cubic BaHfO6SnSr in F-43m, No. 216, 1/1 superlattice; PBE; atomic volume: 14.3 Å³/atom